{"formula": "TbPdGa2", "sg": "Cmcm", "xc": "DFT-r2SCAN", "Re ε_r at 633 nm wavelength": -1.1, "ε_2 at 633 nm": 18}
{"formula": "Ba2Au4AlGe3", "sg": "P-4m2", "xc": "DFT-r2SCAN", "remark": "metallic, and in good metals electrons carry most of the heat", "K/μ": 2.18, "longitudinal acoustic velocity [km s⁻¹]": 3.50, "transverse wave speed c_T [km s⁻¹]": 1.87, "Debye velocity [km s⁻¹]": 2.09, "Debye temperature [K]": 220, "minimal lattice thermal conductivity (k_min) [W/(m K)]": 0.50}
{"formula": "NaZn4Sb3", "sg": "P6_3/mmc", "xc": "DFT-r2SCAN", "interband contribution to ε_2 at 3 eV": 22, "interband contribution to ε_2 at 5 eV": 8.3}
{"formula": "Zn2SnTa2O8", "sg": "C2/c", "xc": "DFT-r2SCAN", "bulk modulus (K) [GPa]": 121}
{"formula": "Cu3VO6", "sg": "Cmc21", "xc": "DFT-r2SCAN", "effective electron mass in the c direction [m0]": 1.4, "electron m* (∥ a) [m0]": 7.2}
{"formula": "La3CuN", "sg": "P4/mbm", "xc": "r2SCAN+rVV10", "lightness (L*)": 76, "CIE 1976 a* coordinate": 0.00, "b*": 9, "chroma C*": 9}
{"formula": "La2TaNbN5", "sg": "Cmc2_1", "xc": "DFT-r2SCAN", "DOS(E_F) [per eV per atom]": 0.31}
{"formula": "Ba2V3F10", "sg": "C2/m", "xc": "r2SCAN+U shifted to the HSE06 gap", "n_∞": 1.58, "ε_∞": 2.51, "RI at 589 nm": 1.60, "zero-frequency electronic birefringence Δn(0)": 0.011, "Δn at 589 nm": 0.012, "ν_d": 59}
{"formula": "TaPt5", "sg": "C2/m", "xc": "DFT-r2SCAN", "remark": "metallic, and in good metals electrons carry most of the heat", "K/μ": 2.79, "longitudinal acoustic velocity [km s⁻¹]": 4.43, "transverse wave speed c_T [km s⁻¹]": 2.18, "Debye velocity [km s⁻¹]": 2.45, "Debye temperature [K]": 292, "minimal lattice thermal conductivity (k_min) [W/(m K)]": 0.79}
{"formula": "KNa2Ag3P2", "sg": "R-3m", "xc": "DFT-r2SCAN", "main component V_zz of the EFG tensor at K [×10²¹ V/m²]": -0.25, "quadrupole asymmetry parameter for potassium": 0.00, "modulus of the potassium nuclear quadrupole coupling e²Qq/h [MHz]": 0.370, "position of the highest-frequency peak in the potassium NQR spectrum [MHz]": 0.185, "main component V_zz of the EFG tensor at Na [×10²¹ V/m²]": -0.194, "quadrupole asymmetry parameter for sodium": 0.00}
{"formula": "Tl3Cu2CdF9", "sg": "C2", "xc": "r2SCAN+U", "formation energy from the elements [eV atom⁻¹]": -2.04}
{"formula": "FrAgCu2Cl4", "sg": "I222", "xc": "r2SCAN+rVV10", "main component V_zz of the EFG tensor at Fr [×10²¹ V/m²]": 15.5, "quadrupole asymmetry parameter for francium": 0.09, "main component V_zz of the EFG tensor at Ag [×10²¹ V/m²]": 1.35, "quadrupole asymmetry parameter for silver": 0.52, "main component V_zz of the EFG tensor at Cu [×10²¹ V/m²]": -8.12, "quadrupole asymmetry parameter for copper": 0.07}